AlN(0001) with 75% of the surface Al atoms terminated by OH and 25% by H₂O, etch step *Al + *OH + HF(g) → *Al-F + H2O(g) (HF turning OH into H2O), in-plane supercell area: 1.00 nm2 by r2SCAN+rVV10 (remark: not checked against measurements; the polar slab has an unscreened field; the surface is metastable, as it has a lower form) -> TS energy relative to separated reactants -0.30 eV, reverse barrier height referenced to the adsorbed products 0.58 eV
gaseous Ti2(C6H15NSi)2(NMe2)4 in the saturated vapor over solid Ti2(C6H15NSi)2(NMe2)4 (C6H15NSi has SMILES CC[Si]([N-2])(CC)CC), molecular crystal, space group P21/c, 2 formula units per primitive cell by rev-vdW-DF2 (remark: this method missed its lab check on differences between like compounds; melting and decomposition are ignored; this method overstates metal-organics' vapor pressures, on average over tenfold; this functional's sublimation energies depend on the pseudopotentials) -> mole fraction at T(P_vap = 1 Torr) 1
Ge-substituted ZnO (P63mc, Zn-site dopant fraction 2.08%, dopant density 8.8×10²⁰ cm⁻³), periodic dopants in charge state q = 0, undoped lattice parameters from r2SCAN, w/o SOC by LAK on r2SCAN geometries (remark: the same calculation in HSE06 missed its lab check; the Fermi level is uncertain) -> Fermi level position above the VBM 2.778 eV, shift of the absorption edge to higher energy 1.494 eV
La3PbC (space group Pm-3m), r2SCAN structure by r²SCAN -> G/A (ballistic) across (001) 0.293 ×10¹⁵ S/m², G/A (ballistic) across (110) 0.300 ×10¹⁵ S/m², G/A (ballistic) across (111) 0.306 ×10¹⁵ S/m²
bare GaN(10-10), etch step *GaCl + HCl(g) → *GaCl-Cl + H (on 1 N) (HCl splitting its H-Cl bond; once the site has reacted with 1 HCl), 0.99 nm² cell by r2SCAN+rVV10 (remark: other bonds change too) -> zero-point energy difference, product minus isolated reactants 0.16 eV
a-InGaZnO (In:Ga:Zn = 2:1:1), In atom (neighbours O at 2.10, 2.14, 2.17, 2.25, 2.25 and 2.33 Å; nearest metal Ga at 3.07 Å; 4.38 Å from the defect) at an O vacancy (charge +1; the missing O was bonded to 3 In and 1 Zn; nearest metals In at 1.4 Å, In at 2.5 Å, In at 2.6 Å, Zn at 2.6 Å and Zn at 3.6 Å) by LAK on r2SCAN geometries (remark: not checked against measurements; a learned potential made the glass; it may ionize in a larger cell; the isotropic part lacks core polarization; this form is never the stable one in HSE06) -> isotropic hyperfine parameter a for In-115 166 MHz, principal ¹¹⁵In hyperfine coupling constant of least magnitude 163 MHz, middle eigenvalue of the In-115 hyperfine matrix (ordered by magnitude) 163 MHz, ¹¹⁵In hyperfine interaction along the principal axis of strongest coupling 171 MHz
isolated neutral Li–Os diatomic system, lowest-lying state found, measured from the free-atom dissociation limit by scalar-relativistic ωB97M-V (remark: not checked against measurements; lacks spin-orbit coupling, which matters here) -> potential energy of interaction with the atoms 1.3 Å apart 6.990 eV, potential energy of interaction with the atoms 1.4 Å apart 4.304 eV, potential energy of interaction with the atoms 1.5 Å apart 2.510 eV, potential energy of interaction with the atoms 1.6 Å apart 1.245 eV, potential energy of interaction with the atoms 1.8 Å apart -0.355 eV, potential energy of interaction with the atoms 2 Å apart -1.170 eV
InAs (space group F-43m) doped with 5.6×10²⁰ cm⁻³ Cd occupying 3.12% of the In sublattice, ordered neutral dopants, r2SCAN+rVV10 lattice parameters of the pristine host, spin-orbit coupling neglected by HSE06 on r2SCAN geometries (remark: this method missed its lab check) -> shift of the absorption edge to higher energy 0.369 eV, hole optical effective mass 0.450 m₀, bare plasma frequency ωp 1.30 eV